CBrN in Imm2, No. 44; HSE03; computed Eg (direct) 6.250 eV; hole effective mass (harmonic mean over directions) 1.447 m_e
GaAlSb2 in Cm, No. 8; GGA-PBEsol; hole effective mass (harmonic mean over directions) 0.107 m_e